DFT results

RhO(chd) adsorbed on Rh(100), chd: 1,3-cyclohexadiene by rev-vdW-DF2 => minimum Rh(ads)-Rh(surf) bond distance 2.58 Å, minimum adsorbate–surface C–Rh distance 2.12 Å, minimum adsorbate–surface O–Rh distance 1.98 Å, longest rhodium-carbon bond length in the adsorbate 2.17 Å, r_max(C–C), adsorbate-internal bonds 1.53 Å, intra-adsorbate Rh–O bond length 1.96 Å